{"compound": "IrCu3", "space_group": "R-3m, rhombohedral", "method": "HSE06", "density of states within about 0.2 eV of the Fermi energy [states/eV per atom]": 0.375}
{"compound": "ThNiPb(110)", "space_group": "F-43m, cubic", "system": "13.9 Å thick film", "method": "r2SCAN", "calculated electronic band gap [eV]": 0.2}
{"compound": "Zr2PtNiGe4", "space_group": "Pm, monoclinic", "system": "Ge-site Ga (Ga_Ge) (next to 2 Ni and 1 Pt), on 1 of 16 sublattice sites", "method": "OFR2", "remark": "doubtful: it includes the strain energy of another functional's geometry", "substitution energy E_sub [eV]": -0.2}
{"compound": "TiTaMo2", "space_group": "Cmcm, orthorhombic", "method": "rev-vdW-DF2", "remark": "doubtful: it includes the strain energy of another functional's geometry", "formation enthalpy [eV per atom]": -0.1}
{"compound": "ThNpO2Se2", "space_group": "Imma", "method": "r2SCAN", "remark": "doubtful: it includes the strain energy of another functional's geometry", "ΔH_mix relative to NpOSe (P4/nmm) and ThOSe (P4/nmm) [meV atom⁻¹]": -31.35}
{"compound": "Ti8C3N4", "space_group": "C2/m", "system": "neutral Ti vacancy (next to 3 C and 2 N), 30-atom cell", "method": "LDA", "density of states within about 0.4 eV of the Fermi energy [states/eV per atom]": 0.342}
{"compound": "Pt2NiCuAl6", "space_group": "P3m1, trigonal", "system": "neutral Pt self-interstitial (Pt_i), supercell of 30 atoms", "method": "HLE17", "density of states within about 0.4 eV of the Fermi energy [states/eV per atom]": 0.218}
{"compound": "Bi3AsSe3(010)", "space_group": "P21/m, monoclinic", "system": "10.5 Å thick film", "method": "LDA", "ionization potential (IP) [eV]": 4.7}
{"compound": "B2 IrAl", "space_group": "Pm-3m", "method": "v2-sregTM", "density of states within about 0.4 eV of the Fermi energy [states/eV per atom]": 0.338}
{"compound": "purple plague (AuAl2)", "space_group": "Fm-3m, cubic", "system": "Al-site Mg (Mg_Al), 6.25% Mg-doped", "method": "MS-B86bl", "density of states within about 0.4 eV of the Fermi energy [states/eV per atom]": 0.287}
{"compound": "W3CrB4(010)", "space_group": "Imm2, orthorhombic", "system": "7.7 Å thick film", "method": "HSE06", "magnetic moment [μB per atom]": 0.3}
{"compound": "HfGe3Si2N8", "space_group": "C2/m", "system": "P substituting for N (next to 1 Ge, 1 Hf and 2 Si), 1 in 16", "method": "PBEsol", "remark": "doubtful: this method may have relaxed the cell to another structure than the given one", "substitution energy E_sub [eV]": 3.2}
{"compound": "Nb4IrPd3Si4", "space_group": "Pm", "system": "Al substituting for Si (site 4 of 4), 1 in 8", "method": "HSE06", "substitution energy E_sub [eV]": 0.7}
{"compound": "Al4GaN3As2", "space_group": "P1, triclinic", "method": "HSE06", "reciprocal of the direction-averaged inverse hole effective mass [mₑ]": 1.363, "ΔH_mix relative to Ga5N3As2 (C2) and Al5N3As2 (C2) [meV atom⁻¹]": 16.38}
{"compound": "LuScB2O6", "space_group": "R-3", "system": "neutral Sc vacancy, 40-atom cell, from the pure elements", "method": "r2SCAN", "ΔEf [eV]": 15.3}
{"compound": "LaZn2Al2", "space_group": "I4/mmm", "system": "Ge substituting for Al, 1 in 10", "method": "HSE06", "density of states within about 0.4 eV of the Fermi energy [states/eV per atom]": 0.234}
{"compound": "Na2CdSiSe3S", "space_group": "Cm, monoclinic", "method": "HSE06+BSE", "n(589 nm) with excitonic effects": 2.686}
{"compound": "MnAuAg(110)", "space_group": "I4mm, tetragonal", "system": "7.1 Å thick film", "method": "PBEsol", "magnetic moment [μB per atom]": 1.4}
{"compound": "HfSb", "space_group": "P213, cubic", "method": "r2SCAN", "Poisson's ratio (Voigt–Reuss–Hill average)": 0.277, "speed of sound (longitudinal, polycrystalline) [km s⁻¹]": 4.204, "polycrystalline transverse sound velocity [km s⁻¹]": 2.334, "Debye temperature ΘD from the average sound velocity [K]": 275.9}
{"compound": "SnGeTe2", "space_group": "C2, monoclinic", "system": "Sn-site Sb (Sb_Sn) (site 2 of 3), on 1 of 9 sublattice sites", "method": "WC", "calculated HOMO-LUMO energy gap ΔEHL [eV]": 0.000}
{"compound": "Ge2Si5C5", "space_group": "P3m1, trigonal", "system": "Si-site Ga (Ga_Si) (site 3 of 5), on 1 of 20 sublattice sites", "method": "r2SCAN", "density of states within about 0.4 eV of the Fermi energy [states/eV per atom]": 0.103}
{"compound": "Cu2TeSe3", "space_group": "Cc", "system": "(010) surface, 17.1 Å film", "method": "HSE12", "remark": "doubtful: it includes the strain energy of another functional's geometry", "specific surface energy [J/m^2]": 0.2}
{"compound": "Lu3NbO7", "space_group": "Cmcm, orthorhombic", "method": "PBEsol", "reciprocal of the direction-averaged inverse hole effective mass [mₑ]": 3.420}
{"compound": "K2CuVSe4(100)", "space_group": "Fddd, orthorhombic", "system": "5.5 Å thick film", "method": "LDA", "ionization potential (IP) [eV]": 4.1}